Computed values

r²SCAN-L gives a Li substitutional on Nb in monoclinic wolframite ScNbO4 (1 in 4) a net magnetic moment of the simulation cell (spin only) of 4 Bohr magnetons and a highest spin moment of any atom of 0.704 Bohr magnetons. HISS predicts that an O substitutional on B in Sc2CrIr5B2 (space group P4/mbm) (1 in 8) has a net magnetic moment of the simulation cell (spin only) of 10.73 Bohr magnetons and a highest spin moment of any atom of 3.051 Bohr magnetons.